MACE-MPA-0 (machine-learned potential) gives TiVCo4Sn2 (P4/mmm) a ΔH_mix relative to VCo2Sn (Fm-3m) and TiCo2Sn (Fm-3m) of 0.701 meV per atom.